First-principles data

We ran r²SCAN on an O atom (bonded to 1 Ga and 3 Zn; 3.89 Å from the defect) at interstitial H (charge +1; as a hydroxyl; nearest metals Ga at 2.3 Å, Zn at 2.6 Å, Zn at 2.8 Å, Ga at 3.3 Å and In at 3.5 Å) in low-density amorphous InGaZnO4 (5.24 g/cm³) (remark: not checked against measurements; a learned potential made the glass; without the cell's charged background, about 0.2 eV higher per unit of positive charge; with the core hole its sign may differ) and found that its initial-state O 1s core-level binding energy shift relative to the O average in the defect-free film is 0.40 eV and its initial-state O 1s core-level binding energy shift relative to the same atom in the defect-free structure is 0.12 eV.